Computed values

When the (100) surface plane of GaRh₂V (space group I4/mmm, tetragonal) (5.9 Å film) is calculated with r2SCAN, the magnetic moment is 0.39 μB/atom.

We ran MS0 on the neutral Na self-interstitial in Ti₅NaSe₈ (space group C2/m, monoclinic) (28-atom cell) and found that its density of states within about 0.4 eV of the Fermi level is 0.594 states/eV per atom.

When the (10-10) surface of Ba2PdSn6 (space group P-3m1) (5.9 Å film) is calculated with PBEsol, the surface energy is 0.48 J/m2.

We ran HSE06 on Ni₃Pt₃Co (space group Imm2, orthorhombic) and found that its magnetic moment is 0.87 μB/atom.